Pb5SnS3Se3 (space group Pm), neutral antisite tin on the lead sublattice (Sn(Pb)) (site 2 of 5), 24-atom cell
functional: DFT (PBEsol)
computed ε(lowest unoccupied) − ε(highest occupied): 0.000 eV

Sc3Cu2Zn (space group P4/mmm), mercury on the zinc site (Hg(Zn)), 1 in 4
functional: r2SCAN meta-GGA
N(E) within ~0.4 eV of EF: 0.693 states/eV per atom

Li2BaTiO4 (space group I-42m), neutral O vacancy, 32-atom cell
functional: DFT (PBEsol)
average outward displacement of the defect's nearest neighbors: 0.138 Å
maximum atomic displacement in the host lattice: 0.149 Å

Hf2V3Fe(10-10) surface (space group P6_3/mmc), 13.3 Å film
functional: r2SCAN meta-GGA
WF: 3.6 eV

Pd2Sn4Sb (space group R-3m), silver on the palladium site (Ag(Pd)), 1 in 8
functional: DFT-LDA
N(E) within ~0.4 eV of EF: 0.463 states/eV per atom

Sr3Fe2GaO9 (space group P-3m1), neutral O vacancy (next to 2 Fe), 45-atom cell
functional: PBEsol+DMFT
largest lasting magnetic moment of any d shell in the paramagnetic regime: 3.840 Bohr magnetons
maximum short-time (τ = 0) d-shell moment: 3.968 Bohr magnetons

CsCuCdS2 (space group Cmme)
functional: DFT (PBEsol)
K0: 23 GPa

ZrCl, two-dimensional crystal
functional: r2SCAN meta-GGA
N(E) within ~0.4 eV of EF: 0.445 states/eV per atom

Ba3PdSn3 (space group P-1), neutral interstitial hydrogen atom (H(i)), 28-atom cell, from the pure elements
functional: vdW-DF2
remark: doubtful: it includes the strain energy of another functional's geometry
defect formation energy: -0.4 eV

ilmenite NiTiO3
functional: mTASK
remark: not the ground state
computed width of the largest electronic gap close to EF: 2.622 eV
computed ε(lowest unoccupied) − ε(highest occupied): 2.622 eV

Ge5Si3 (space group Amm2), neutral Ge vacancy (site 1 of 4), 48-atom cell, Ge-rich
functional: DFT (PBEsol)
defect formation energy: 3.1 eV

Ni5Si2 (space group Cccm), neutral missing nickel atom (v(Ni)) (13-fold site), 28-atom cell
functional: r2SCAN meta-GGA
average outward displacement of the defect's nearest neighbors: -0.024 Å
maximum atomic displacement in the host lattice: 0.128 Å